DFT results

oxygen interstitial in a TiN(111)/amorphous HfO2/TiN(111) sandwich with 5.2 additional oxygen atoms per nm², 1.3 Å from the electrode's outer plane at interface 1, 8.6×10¹³ per cm² / GGA-PBEsol (remark: one site in one model; the defect moves or rebonds away from this site) / number of Bader electrons that the electrode gains from the defect -0.64 / Bader charge of the O atom -1.32 e